With transition-state theory on r2SCAN+rVV10 (no better than guessing on published processes), we obtain for the initial uptake of bis(ethylcyclopentadienyl)ruthenium after the inhibitor aniline (100 Pa; a layer with a one-molecule gap in each cell wherever it stays) on bare Ru(0001) versus 4H-SiC(0001), with one H on each top Si atom (gas-phase precursor at a pressure of 10 Pa) (remark: this method missed its lab check on sticking probabilities; first steps on ideal surfaces, not a film's selectivity; this approach missed its lab check on selectivity; uptake on H-terminated SiC is rough; uptake on Ru(0001) may be too high) a log10 of the uptake rate on Ru(0001) over that on H-terminated SiC (150 °C) of 38.4, a log10 of the uptake rate on Ru(0001) over that on H-terminated SiC (250 °C) of 31.9 and a log10 of the uptake rate on Ru(0001) over that on H-terminated SiC (350 °C) of 27.5.